DFT results

At the DFT (LDA) level, a (010) slab of Si<sub>2</sub>CGe in Cm (3.4 Å film) shows an ionization potential (IP) of 4.98 eV.

According to DFT (PBE), a (11-20) slab of Nb<sub>2</sub>C in P-3m1 (7.8 Å film) has a mean density of states in a window of roughly ±0.2 eV centred on E<sub>F</sub> of 0.642 states/eV per atom.

According to PBE+D3(BJ), HfTe2 in P-3m1 has a length of lattice vector a of 3.883 angstrom and a c of 6.562 angstrom. Measurements on it find a = 3.951, c = 6.659 Å (CdI2 type).

At the PW91 level, a (101) slab of MnSi<sub>2</sub> in I4/mcm (5.4 Å film) (remark: doubtful) shows a mean density of states in a window of roughly ±0.2 eV centred on E<sub>F</sub> of 0.905 states/eV per atom.

According to DFT (r2SCAN), CdSiBi<sub>2</sub> in I-42d has a length of lattice vector a of 6.576 angstrom, a c of 12.45 angstrom, a calculated density of 6.892 g/cm³, a ⟨d<sub>NN</sub>⟩ of 2.751 angstrom and a shortest interatomic distance of 2.702 angstrom.

At the DFT (PBE) level, a (010) slab of AuAlS<sub>3</sub> in Cc (16.9 Å film) shows a calculated E<sub>gap</sub> of 0.43 eV.

According to PBE+D3(BJ), a P atom occupying an O lattice site (next to 6 Mg) in Mg<sub>6</sub>CdZnO<sub>8</sub> in P4/mmm (1 in 16) (remark: doubtful: the moment doesn't fit the electron count, so bands are partly filled on this k-mesh) has a M<sub>tot</sub> per cell of 0.555 μ_B and a largest atomic spin magnetic moment of 0.260 μ_B.

According to DFT (PBEsol), an Al atom occupying a Si lattice site (site 4 of 5) in SnSi<sub>5</sub>C<sub>4</sub>Ge<sub>2</sub> in P3m1 (1 in 15) has a mean density of states in a window of roughly ±0.4 eV centred on E<sub>F</sub> of 0.133 states/eV per atom.